MoCr4Pt in F-43m, neutral H interstitial, 24-atom cell | r2SCAN+SOC | mean density of states in a window of roughly ±0.4 eV centred on EF: 0.836 states/eV per atom